HISS predicts that Sb on N's site in wurtzite GaN (P63mc) (net spin 2 μB at charge +2 and 1 μB at charge +1) (remark: the spin is unsure; such values missed their lab check) has a relaxation energy (charge +2, from the geometry of charge +1) of 0.52 eV, a Huang Rhys factor (charge +2, from the geometry of charge +1) of 14, an effective phonon energy (charge +2, along the +2/+1 configuration coordinate) of 30 meV, a relaxation energy (charge +1, from the geometry of charge +2) of 0.58 eV, a Huang Rhys factor (charge +1, from the geometry of charge +2) of 15 and an effective phonon energy (charge +1, along the +2/+1 configuration coordinate) of 34 meV.

scalar-relativistic r2SCAN gives the chlorine–krypton neutral-atom pair in isolation (lowest state found, E<sub>int</sub>/V<sub>nn</sub>, with V<sub>nn</sub> the nuclear repulsion energy) (remark: not checked against measurements) a screening function (1.8 Å apart) of 0.00126, a screening function (2 Å apart) of 0.000640, a screening function (2.2 Å apart) of 0.000292, a screening function (2.4 Å apart) of 0.000110, a screening function (2.6 Å apart) of 2.29e-05 and a screening function (2.8 Å apart) of -1.36e-05.